DFT results

Task: estimate the DFT-PBEsol result for substitutional Zn on the W site at the 1/2⟨111⟩ screw dislocation in W in Im-3m (Burgers vector 1/2⟨111⟩, line along ⟨111⟩, one defect per 8.2 Å of line) (remark: the same calculation in r2SCAN missed its lab check).
Answer: Eb to the dislocation, positive if attractive 0.73 eV

Q: What does transition-state theory on optB88-vdW//r2SCAN+rVV10 give for the reaction O-H* + MoCl5 → O-MoCl4* + HCl at a full inhibitor layer of butylphosphonic acid (bound by BuPO3H2 + OH* → PC4H10O3* + H2O; 4.5 per nm²), less one molecule per cell, on hydroxylated m-ZrO2(-111) slab carrying 4.5 bridging OH per nm² (1.33 nm² cell, gas at 10 Pa) (remark: not checked against measurements; a surface atom is drawn up, over an unknown barrier; an unconfirmed saddle; other bonds change too; the reference layer relaxed to a lower form; the separated products may be too high; with estimated vibrations)?
A: The log₁₀ of the net reaction rate per surface site (s⁻¹) at 250 °C, side reactions ignored is -8.7, the log₁₀ of the net reaction rate per surface site (s⁻¹) at 400 °C, side reactions ignored is -6.9 and the log₁₀ of the net reaction rate per surface site (s⁻¹) at 550 °C, side reactions ignored is -5.7.

Task: estimate the r2SCAN+rVV10 on rescaled rev-vdW-DF2 geometries result for stepped Ru(10-15) with one Ru atom at a depth of 0.8 Å replaced by As (remark: the same calculation in rev-vdW-DF2 missed its lab check on pure metals).
Answer: As-on-Ru defect formation energy E_f (chemical potentials: gas-phase AsH3 − 3/2 H2 for As, elemental solid for Ru) -1.88 eV and segregation energy E_seg with respect to the same type of site at a depth of 3.9 Å (negative if this site is favoured) -2.03 eV

Q: What does r2SCAN+rVV10//rev-vdW-DF2 give for an adlayer of atomic O on Co/Si-terminated CoSi2(110) (1.21 nm² cell) (remark: not checked against measurements; the surface itself rearranges; lies above a mixture of thinner and denser layers in rev-vdW-DF2; may be too high, as it was run without spin)?
A: The average formation energy per adsorbed species at 7.4 per square nanometre, relative to O2 in the gas phase is -3.81 eV and the average formation energy per adsorbed species at 12.4 per square nanometre, relative to O2 in the gas phase is -3.65 eV.